Calculated properties

We ran r2SCAN+rVV10 on ZrSI (Cmcm) and found that its density is 4.60 g/cm³, its energy above competing phases is 21 meV/atom, its cohesive energy is 5.03 eV/atom and its states at Fermi level is 0.34 per eV per atom.
When Cd4Te2SeS (I-42m) is calculated with r2SCAN+rVV10, the density is 5.56 g/cm³, the energy above competing phases is 26 meV/atom and the cohesive energy is 2.62 eV/atom.
We ran r2SCAN+rVV10 on Sc4As3Te (Cmmm) and found that its density is 5.15 g/cm³, its energy above competing phases is 36 meV/atom, its cohesive energy is 5.13 eV/atom and its states at Fermi level is 0.26 per eV per atom.
We ran r2SCAN meta-GGA on IrSb6O12 (R-3) and found that its density is 6.13 g/cm³, its energy above competing phases is 213 meV/atom and its cohesive energy is 4.18 eV/atom.
When BiCoO5As (P-1) is calculated with r2SCAN+U, the density is 6.56 g/cm³ and the energy above competing phases is -15 meV/atom.
When Nb5C2 (C2/c) is calculated with DFT-LDA, the density is 8.17 g/cm³, the energy above competing phases is 86 meV/atom and the states at Fermi level is 0.60 per eV per atom.
We ran r2SCAN meta-GGA on CaPdZn (Pnma) and found that its density is 5.88 g/cm³, its cohesive energy is 3.20 eV/atom and its states at Fermi level is 0.346 per eV per atom.
When Hg4Se3S (P-4m2) is calculated with r2SCAN+rVV10, the density is 7.91 g/cm³, the energy above competing phases is 32 meV/atom, the cohesive energy is 1.99 eV/atom and the states at Fermi level is 0.01 per eV per atom.
We ran r2SCAN meta-GGA on HeHf16 (P3m1) (NSP calculation) and found that its density is 13.01 g/cm³, its cohesive energy is 5.80 eV/atom and its states at Fermi level is 0.84 per eV per atom.
When GeNb2Te4 (P2_1/c) is calculated with r2SCAN+rVV10, the density is 6.90 g/cm³, the energy above competing phases is -27 meV/atom and the cohesive energy is 4.50 eV/atom.
We ran r2SCAN meta-GGA on Pd3Se4 (Fd-3m) and found that its density is 7.19 g/cm³, its energy above competing phases is 36 meV/atom, its cohesive energy is 3.53 eV/atom and its states at Fermi level is 0.46 per eV per atom.
When Zr6As2O (C2/m) is calculated with DFT (PBEsol), the density is 7.32 g/cm³, the energy above competing phases is 26 meV/atom and the states at Fermi level is 0.59 per eV per atom.
When α-TeO2 (P4_12_12) is calculated with r2SCAN meta-GGA, the density is 5.87 g/cm³, the energy above competing phases is -61 meV/atom and the cohesive energy is 3.71 eV/atom. Experiment gives TeO2 (P41212) a density of 6.019 g/cm³ (paratellurite, single crystal) and a cohesive energy of 3.57 eV per atom (heats of formation).
When Mg4PdGa (F-43m) is calculated with r2SCAN meta-GGA, the density is 3.95 g/cm³, the energy above competing phases is 17 meV/atom, the cohesive energy is 2.64 eV/atom and the states at Fermi level is 0.30 per eV per atom.
We ran r2SCAN meta-GGA on SnTiO4 (Cmmm) and found that its density is 5.67 g/cm³, its energy above competing phases is 25 meV/atom and its cohesive energy is 5.79 eV/atom.
We ran r2SCAN meta-GGA on Zr5Y3N8 (R-3m) and found that its density is 6.74 g/cm³, its energy above competing phases is 15 meV/atom, its cohesive energy is 6.90 eV/atom and its states at Fermi level is 0.23 per eV per atom.
When Zr2InC MAX phase (P63/mmc) is calculated with r2SCAN meta-GGA, the density is 6.98 g/cm³, the energy above competing phases is -37 meV/atom, the cohesive energy is 6.17 eV/atom and the states at Fermi level is 0.26 per eV per atom. When it is measured, the density is 7.1 g/cm³.
We ran r2SCAN meta-GGA on Cd2Pt3Ge (R-3m) and found that its density is 14.23 g/cm³, its energy above competing phases is 23 meV/atom, its cohesive energy is 4.27 eV/atom and its states at Fermi level is 0.25 per eV per atom.
When W2NCl9 (P2_1/c) is calculated with r2SCAN+rVV10, the density is 3.93 g/cm³, the energy above competing phases is 1 meV/atom and the cohesive energy is 3.85 eV/atom.
When Pd5B (P21/c) is calculated with DFT (PBEsol), the density is 11.14 g/cm³, the energy above competing phases is -2 meV/atom and the states at Fermi level is 0.36 per eV per atom.
When AlLa3C3 (P2_1/c) (NSP calculation) is calculated with r2SCAN meta-GGA, the density is 6.05 g/cm³ and the cohesive energy is 5.65 eV/atom.
When hexagonal GaInO3 (P6_3/mmc) is calculated with r2SCAN meta-GGA, the density is 6.71 g/cm³, the energy above competing phases is -2 meV/atom and the cohesive energy is 4.72 eV/atom.
When Ga2Gd3 (P4/mbm) is calculated with r2SCAN meta-GGA, the density is 7.80 g/cm³, the energy above competing phases is 24 meV/atom, the cohesive energy is 4.11 eV/atom and the states at Fermi level is 0.63 per eV per atom.
We ran r2SCAN meta-GGA on Pd3Sr2 (P6_3/mmc) and found that its density is 6.99 g/cm³, its energy above competing phases is 176 meV/atom, its cohesive energy is 3.65 eV/atom and its states at Fermi level is 0.36 per eV per atom.
When In7Te10 (R32) is calculated with r2SCAN+rVV10, the density is 5.59 g/cm³, the energy above competing phases is -2 meV/atom and the cohesive energy is 2.99 eV/atom.
When TiZr3Nd4O14 (R-3m) is calculated with r2SCAN meta-GGA, the density is 6.23 g/cm³ and the energy above competing phases is 14 meV/atom.
We ran r2SCAN+rVV10 on MgGa(HAsO4)(AsO4)·2H2O (P2_1) and found that its density is 3.44 g/cm³, its energy above competing phases is 17 meV/atom and its cohesive energy is 4.26 eV/atom.
We ran r2SCAN meta-GGA on Au2Pd5Sb (I4/mmm) and found that its density is 13.46 g/cm³, its energy above competing phases is -4 meV/atom, its cohesive energy is 4.01 eV/atom and its states at Fermi level is 0.48 per eV per atom.
When Ni2KSi (Pmmn) is calculated with r2SCAN meta-GGA, the density is 3.83 g/cm³, the energy above competing phases is 219 meV/atom, the cohesive energy is 3.88 eV/atom and the states at Fermi level is 0.47 per eV per atom.
We ran r2SCAN meta-GGA on CdAgBa2 (Amm2) and found that its density is 5.35 g/cm³, its energy above competing phases is 25 meV/atom, its cohesive energy is 2.28 eV/atom and its states at Fermi level is 0.80 per eV per atom.
We ran r2SCAN meta-GGA on Pt2La5O12 (C2/m) and found that its density is 7.22 g/cm³, its energy above competing phases is -16 meV/atom, its cohesive energy is 6.15 eV/atom and its states at Fermi level is 0.30 per eV per atom.
We ran r2SCAN+rVV10 on Tl3BO3 (P63/m) and found that its density is 8.26 g/cm³, its energy above competing phases is -38 meV/atom and its cohesive energy is 4.59 eV/atom.